We ran PBE on C11b Hf2Cu and found that its bulk modulus is 120 GPa.
When LuCu2 (P6/mmm, hexagonal) is calculated with PBE, the bulk modulus is 86 GPa.
We ran r2SCAN on Mn3Ni2PtAs3 (I-4m2, tetragonal) and found that its bulk modulus is 126 GPa.
When Li13Sn5 (P-3m1) is calculated with r2SCAN, the bulk modulus is 31 GPa.